Simulation summary

bare Cu(111) versus methylated amorphous SiO₂ (SiOCH model) with 2.8 Si-CH₃ per nm² and 1.4 OH per nm², initial uptake of bis(cyclopentadienyl)ruthenium with no inhibitor, P_prec = 10 Pa
functional: transition-state theory on rev-vdW-DF2//r²SCAN+rVV10 (no better than guessing on published processes)
remark: this method missed its lab check on sticking probabilities; first steps on ideal surfaces, not a film's selectivity; one patch of a glass that a learned potential made; the slab may have a lower form; this approach missed its lab check on selectivity; uptake on Cu(111) may be too high; uptake on SiOCH may be too low
log10 of the relative uptake rate on Cu(111) versus SiOCH at 150 °C: 14.1
log10 of the relative uptake rate on Cu(111) versus SiOCH at 250 °C: 10.6
log10 of the relative uptake rate on Cu(111) versus SiOCH at 350 °C: 8.5